formula; system; functional; remark; result
gaseous V(NtBu)I3; name: (tert-butylimido)triiodovanadium; r2SCAN-D4//ωB97X-D3(BJ); "not checked against measurements; the double hybrid and the other functionals disagree; probably a little low, as the bonds to iodine come out too short"; "electron affinity (vertical) 2.22 eV; anion VDE 2.89 eV"
gaseous Co(OAc)3; name: tris(acetato)cobalt; B2GP-PLYP-D3(BJ)//ωB97X-D3(BJ); not checked against measurements; "electron affinity (vertical) 1.12 eV; adiabatic electron affinity (EA_a) 3.53 eV"
gaseous Mo(acac)3; name: tris(acetylacetonato)molybdenum; r2SCAN-D4//ωB97X-D3(BJ); "not checked against measurements; this method's vertical and adiabatic electronic energies are in an impossible order, so at least one is poor"; "electron affinity (vertical) 0.81 eV; adiabatic electron affinity (EA_a) 0.80 eV"
gaseous Mn(SiH3)(CO)4; name: tetracarbonyl(silyl)manganese; B2GP-PLYP-D3(BJ)//ωB97X-D3(BJ); "not checked against measurements; the double hybrid and the other functionals disagree"; electron affinity (vertical) 3.07 eV
gaseous VH2; name: vanadium dihydride; r2SCAN-D4//ωB97X-D3(BJ); "not checked against measurements; this method's vertical and adiabatic electronic energies are in an impossible order, so at least one is poor"; "electron affinity (vertical) 0.82 eV; adiabatic electron affinity (EA_a) 0.76 eV"
gaseous Cr(CO)4(N2); name: tetracarbonyl(dinitrogen)chromium; ωB97M-V//ωB97X-D3(BJ); "not checked against measurements; far from the other functionals"; electron affinity (vertical) 1.41 eV
gaseous Cr(C2H4)(CO)4; name: tetracarbonyl(ethylene)chromium; B2GP-PLYP-D3(BJ)//ωB97X-D3(BJ); "not checked against measurements; spin-contaminated"; "electron affinity (vertical) 0.78 eV; adiabatic electron affinity (EA_a) 1.19 eV; anion VDE 1.83 eV"
gaseous CrO2(NMe2)2; name: bis(dimethylamido)dioxochromium; ωB97M-V//ωB97X-D3(BJ); "not checked against measurements; the double hybrid and the other functionals disagree"; "electron affinity (vertical) 1.35 eV; adiabatic electron affinity (EA_a) 2.25 eV; anion VDE 2.89 eV"
gaseous VEtCl3; name: trichloro(ethyl)vanadium; CCSD(T)//ωB97X-D3(BJ); not checked against measurements; "electron affinity (vertical) 2.69 eV; adiabatic electron affinity (EA_a) 3.14 eV"
gaseous NiH(iPr-amd); name: (N,N'-diisopropylacetamidinato)hydridonickel; ωB97M-V//ωB97X-D3(BJ); not checked against measurements; "electron affinity (vertical) 0.76 eV; adiabatic electron affinity (EA_a) 1.10 eV; anion VDE 1.26 eV"